Calculated properties

| formula | system | theory | remark | free-energy increase ΔG at 25 °C between the two states identified by ωB97M-V as setting the barrier [kJ mol⁻¹] |
|---|---|---|---|---|
| the aqueous cleavage of the Sc-O bond of Sc(OH)2(H2O)-OSc(OH)2(H2O) (a cluster model of Sc2O3) by water | 3 further explicit waters, in pure water, hydrolysis | B3LYP-D4/C-PCM | this method missed its lab check; the metal has fewer neighbors than in many solids, so may react far more easily than its film; the metal may hold too few waters; ωB97M-V's barriers on metals are below measured ones; forms with a further bridge, which can be much lower, were left out | 30.8 |
| H2O2-induced Si–Ge bond oxidation with F⁻ participation in aqueous medium for a cluster mimicking SiGe (SiH2(OH)-GeH3) | 1 mol dm⁻³ preassociated etchant, 3 further water molecules treated explicitly, oxidation in more than one elementary step | B3LYP-D4/C-PCM | this method missed its lab check; ωB97M-V's barriers for Ge and SiGe are far above those from measured etch rates | 58.4 |